Formula  System  Method  Result
the product complex of the gas-phase protolysis NiCl2 + HBr → NiBrCl + HCl  triplet  ωB97X-D3(BJ)  Ni-Cl internuclear distance for the bond broken in going from reactants to products 2.43 Å; Mayer bond order of the Ni–Cl bond broken in the reaction 0.39; H-Br internuclear distance for the bond broken in going from reactants to products 2.85 Å; Mayer bond order of the H–Br bond broken in the reaction 0.03; Ni–Br distance (bond formed in the reaction) 2.26 Å; MBO of the Ni–Br bond that forms in the reaction 1.00
the transition state of the gas-phase protolysis NiCl2 + PH3 → Ni(PH2)Cl + HCl  triplet path  ωB97X-D3(BJ)  Ni-Cl distance (breaking bond) 2.41 Å; order of the breaking nickel-chlorine bond from Mayer analysis 0.46; H-P distance (breaking bond) 1.86 Å; order of the breaking hydrogen-phosphorus bond from Mayer analysis 0.33; forming Ni–P bond length 2.31 Å; MBO(Ni···P) for the bond being formed 0.85